Computed values

formula, case, method, remark, result
an isolated pair of neutral Sn and Pt atoms, "lowest electronic state found, head-on collision, by centre-of-mass energy", scalar-relativistic PBE0, "not checked against measurements; lacks spin-orbit coupling, which matters here", closest-approach distance at 1 eV 1.881 Å; closest-approach distance at 3 eV 1.826 Å; closest-approach distance at 10 eV 1.696 Å; closest-approach distance at 30 eV 1.513 Å; closest-approach distance at 100 eV 1.259 Å; closest-approach distance at 300 eV 1.009 Å
free pair of neutral scandium and tellurium atoms, "collision: head-on, energy: CM frame, electronic state: lowest found", scalar-relativistic MP2, not checked against measurements, closest-approach distance at 1 eV 1.939 Å; closest-approach distance at 3 eV 1.865 Å; closest-approach distance at 10 eV 1.694 Å; closest-approach distance at 30 eV 1.451 Å; closest-approach distance at 100 eV 1.146 Å; closest-approach distance at 300 eV 0.864 Å
free pair of neutral bromine and hafnium atoms, "collision: head-on, energy: CM frame, electronic state: lowest found", scalar-relativistic Hartree-Fock, "not checked against measurements; lacks spin-orbit coupling, which matters here", closest-approach distance at 1 eV 1.943 Å; closest-approach distance at 3 eV 1.867 Å; closest-approach distance at 10 eV 1.699 Å; closest-approach distance at 30 eV 1.470 Å; closest-approach distance at 100 eV 1.173 Å
free pair of neutral arsenic and zirconium atoms, "collision: head-on, energy: CM frame, electronic state: lowest found", scalar-relativistic MP2, not checked against measurements, closest-approach distance at 1 eV 1.818 Å; closest-approach distance at 3 eV 1.752 Å; closest-approach distance at 10 eV 1.609 Å; closest-approach distance at 30 eV 1.390 Å; closest-approach distance at 100 eV 1.110 Å; closest-approach distance at 300 eV 0.853 Å
free pair of neutral nitrogen and chlorine atoms, "collision: head-on, energy: CM frame, electronic state: lowest found", scalar-relativistic Hartree-Fock, not checked against measurements, closest-approach distance at 1000 eV 0.3236 Å; closest-approach distance at 3000 eV 0.1932 Å
free pair of neutral hydrogen and krypton atoms, "collision: head-on, energy: CM frame, electronic state: lowest found", scalar-relativistic CCSD(T), not checked against measurements, closest-approach distance at 1000 eV 0.1728 Å; closest-approach distance at 3000 eV 0.0903 Å
free pair of neutral vanadium and niobium atoms, "collision: head-on, energy: CM frame, electronic state: lowest found", scalar-relativistic ωB97M-V, not checked against measurements, closest-approach distance at 1 eV 1.577 Å; closest-approach distance at 3 eV 1.510 Å; closest-approach distance at 10 eV 1.378 Å; closest-approach distance at 30 eV 1.215 Å; closest-approach distance at 100 eV 0.999 Å; closest-approach distance at 300 eV 0.799 Å
an isolated pair of neutral Cs and Hg atoms, "lowest electronic state found, head-on collision, by centre-of-mass energy", scalar-relativistic Hartree-Fock, not checked against measurements, closest-approach distance at 1000 eV 0.789 Å; closest-approach distance at 3000 eV 0.578 Å